DFT results

crystal & symmetry & system & method & remark & result \\
\hline
Cs2LiIrO6 & Fm-3m & - & GGA-PBEsol & - & formation energy -1.1 eV per atom \\
TaMo4 & I4/m & +1.2% biaxial strain in the (001) plane & GGA-PBEsol & - & density of states within about 0.2 eV of the Fermi level 0.495 states/eV per atom; energy relative to the unstrained cell 7.436 meV/atom; mean in-plane stress, positive in tension 6.080 GPa \\
Al3TiRh4 & P4/mmm & - & PET-OMAD-S (machine-learned potential) & - & lowest optical phonon at the zone centre (negative if imaginary) 136.8 cm⁻¹ \\
TaCuAl & Imma & - & MACE-MPA-0 (machine-learned potential) & without LO-TO splitting & highest zone-center phonon 438 cm⁻¹ \\
AgMn2InTe4 & I-42m & - & r²SCAN & - & computed band gap 1.5 eV \\
AgTaCl6 & R-3 & at 0.5 GPa & LDA (VWN) & - & computed band gap 1.9 eV \\
CrIr3 & P2/m & - & SevenNet-l3i5 (machine-learned potential) & not the ground state & volume 14 Å³ per atom \\
Li2AgIrCl6 & P-3m1 & - & r²SCAN & - & computed smallest direct gap 2.295 eV \\
Cu4TiTe4 & I-42m & at 4 GPa & HSE06 & - & computed band gap 1.5 eV \\
MgNb2B6 & P6/mmm & - & GGA-PBEsol & - & elastic constant C33 463.1 GPa; elastic constant C44 233.7 GPa; Poisson's ratio (Hill average) 0.145; longitudinal speed of sound in a polycrystal 10.08 km/s; transverse speed of sound in a polycrystal 6.495 km/s; elastic Debye temperature 1018 K \\
FrOsF6 & R-3m & - & LDA & - & largest spin moment on one atom 2.118 μB \\
LaAg3Al2 & P6/mmm & - & GGA-PBEsol & - & formation energy -0.3 eV per atom \\